First-principles data

* Si: the Si(001) surface with 1 As, 1 P and 3 H added, structure ba3d0b: PBEsol energy from the start 0.00 eV
* HfO2: polar orthorhombic HfO2 with 1 Al, 1 La and 1 O added, and 2 Hf removed, in charge state −2, structure 9a4edd: r2SCAN energy from the start -0.29 eV
* ZrO2: monoclinic ZrO2 with 1 C and 1 Y added, and 1 Zr removed, in charge state −1, structure 4bb153: PBEsol energy from the start 0.40 eV
* GaN: the GaN(10−10) surface with 1 O and 3 H added, structure 7beba7: PBEsol energy from the start -0.52 eV
* In2O3: In2O3 with 4 O added, in charge state −2, structure 76ef74: r2SCAN energy from the start -0.58 eV
* InP: InP with 1 Be, 1 Mg and 2 H added, and 2 In removed, structure 841a49: PBEsol energy from the start -0.40 eV
* WSe2: monolayer WSe2 with 2 Nb added, and 1 Se and 2 W removed, structure 21531b: PBEsol energy from the start -0.31 eV
* SiC: 4H-SiC with 1 C and 1 N added, and 2 Si removed, structure accb9d: PBEsol energy from the start -0.49 eV
* MgO: MgO with 1 C and 2 H added, and 1 Mg removed, in charge state +2, structure 3d355b: PBEsol energy from the start -6.48 eV
* MoS2: monolayer MoS2 with 1 H added and 3 Mo removed, structure c05be1: PBEsol energy from the start -0.10 eV
* Al2O3: the α-Al2O3(0001) surface with 2 Cl and 2 H added, and 1 O removed, structure ce1a24: PBEsol energy from the start -0.78 eV
* Ru(0001) with 1 added C and 1 added O (configuration 86248f): PBEsol energy from the start -1.20 eV